[PBEsol ΔSCF on r²SCAN+rVV10 geometries] bare, unpassivated NiSi(010) (space group No. 62, Pnma setting, b shortest), Co atom (bonded to H and 6 C, and to 2 Si of the surface) of intact adsorbed CoCp2, surface coverage 0.89 nm⁻² (remark: its lab check passed, but had no case like this; the thin slab distorts; the surface is metastable, as it has a lower form; partly dissociated, with a bond stretched by over 18%; its calibration, in a metal, may not carry over; a bond of the surface opens; less sure for a transition metal in a compound): Co 2p3/2 binding energy (referenced to the Fermi level, calibrated to one measured line) = 778.68 eV
[RPBE ΔSCF on r²SCAN+rVV10 geometries] clean Co(0001), surface Co atom (bonded to 9 Co, and to In of the adsorbate; level with the adsorbate-free surface's top heavy atom; one of 2 alike) beside the adsorbed product of the step InMe3 → InMe2* + Me*, surface coverage 1.19 nm⁻² (remark: its lab check passed, but had no case like this; its calibration, in a metal, may not carry over; the product may have lower forms; about the mean of a spin-split line): Co 2p3/2 binding energy (referenced to the Fermi level, calibrated to one measured line) = 778.18 eV
[PBEsol ΔSCF on r²SCAN+rVV10 geometries] clean Cu(100), Co atom (in C6H5CoO; bonded to 6 C, and to 4 Cu of the surface) of the adsorbed product of the step CoCp(CO)2 → Co(C5H5)(CO)* + CO*, surface coverage 0.99 nm⁻² (remark: its lab check passed, but had no case like this; its calibration, in a metal, may not carry over; the product may have lower forms; less sure for a transition metal in a compound): Co 2p3/2 binding energy (referenced to the Fermi level, calibrated to one measured line) = 778.74 eV
[RPBE ΔSCF on r²SCAN+rVV10 geometries] Ir(111), with a quarter layer of O in fcc hollows (2×2), Co atom (bonded to 7 C, and to Ir of the surface) of intact adsorbed CoCp(CO)2, coverage 0.98 per nm² (remark: its lab check passed, but had no case like this; its calibration, in a metal, may not carry over; at best metastable, as a reacted form is lower; a bond of the surface opens; less sure for a transition metal in a compound): Co 2p3/2 binding energy (referenced to the Fermi level, calibrated to one measured line) = 778.98 eV
[PBEsol ΔSCF on r²SCAN+rVV10 geometries] clean m-HfO2(-111), Co atom (bonded to 5 C and Co; one of 2 alike) of intact adsorbed dicobalt hexacarbonyl tert-butylacetylene, surface coverage 0.76 nm⁻² (remark: its lab check passed, but had no case like this; its calibration, in a metal, may not carry over; at best metastable, as a reacted form is lower; less sure for a transition metal in a compound): E_B(Co 2p3/2) (adsorbate-free surface E_vac = 0, calibrated to one experimental line) = 785.55 eV
[r²SCAN ΔSCF on r²SCAN+rVV10 geometries] clean Rh(111), Co atom (in C5H5Co; bonded to 5 C, and to 3 Rh of the surface) of the adsorbed product of the step Co(C5H5)(CO)* → Co(C5H5)* + CO* (earlier: CoCp(CO)2 dissociates at its bond to CO), surface coverage 1.01 nm⁻² (remark: its lab check passed, but had no case like this; may be in another magnetic state; its calibration, in a metal, may not carry over; the product may have lower forms; less sure for a transition metal in a compound): Co 2p3/2 binding energy (referenced to the Fermi level, calibrated to one measured line) = 778.30 eV
[PBEsol ΔSCF on r²SCAN+rVV10 geometries] NH2- and NH-covered beta-phase Si3N4(0001) (6.0 and 6.0 per nm², respectively), Co atom (in C2CoNO3; bonded to N and 2 C, and to N of the surface) of the adsorbed product of the step Co(CO)3(NO) → Co(CO)2(NO)* + CO, surface coverage 0.67 nm⁻² (remark: its lab check passed, but had no case like this; its calibration, in a metal, may not carry over; the product may have lower forms; less sure, as electrons probably drifted into a level that the hole pulls down; less sure for a transition metal in a compound): E_B(Co 2p3/2) (adsorbate-free surface E_vac = 0, calibrated to one experimental line) = 784.53 eV
[r²SCAN ΔSCF on r²SCAN+rVV10 geometries] clean Ru(0001), Co atom (bonded to 10 C) of intact adsorbed CoCp2, surface coverage 0.99 nm⁻² (remark: its lab check passed, but had no case like this; may be in another magnetic state; its calibration, in a metal, may not carry over; less sure for a transition metal in a compound): Co 2p3/2 binding energy (referenced to the Fermi level, calibrated to one measured line) = 778.25 eV